{"compound": "bare (101)-oriented anatase TiO2 substrate", "system": "ordered monolayer of the phosphonic acid C11H26NO3P (R-PO(OH)2 → RPO3H* + H*, R = 11-aminoundecyl, H* on a surface anion)", "method": "r²SCAN+rVV10 on rev-vdW-DF2 geometries", "remark": "not checked against measurements; a small difference, which magnifies errors", "ΔE per added molecule (2.58 → 3.45 molecules/nm², ΔE < 0 favorable) [eV]": -2.8}
{"compound": "2H-WS2 (P63/mmc) with Sb on 2.08% of the S sites (7.7×10²⁰ cm⁻³)", "system": "bulk layered crystal, periodic array of neutral dopants, at the undoped r2SCAN+rVV10 lattice, no spin-orbit coupling", "method": "HSE06 on r²SCAN+rVV10 geometries", "remark": "not checked against measurements", "energy of the VBM above the Fermi level for the undoped host at the same hole concentration, assuming rigid bands [eV]": 0.454, "rigid-band density of states at the Fermi level of the undoped host at the same hole concentration [per eV per cm³]": 2.9e+21}